First-principles data

## monoclinic Al1 Ga1 N5 Sc1 Y2 (Cm, no. 8)
LDA results
remark: doubtful: it includes the strain energy of another functional's geometry
mixing energy relative to Y₂Sc₂AlN₅ and Y₂Ga₂AlN₅ in the Cm structure: 19.24 meV atom⁻¹